4H-SiC (P63mc) (started as P63mc (form 1)) was studied in r2SCAN (remark: doubtful: it includes the strain energy of another functional's geometry), where its structural energy difference relative to the R3m form equals 0.18 meV atom⁻¹. SiSn (F-43m) was studied in r2SCAN, where its structural energy difference relative to the R3m form equals -60.49 meV atom⁻¹.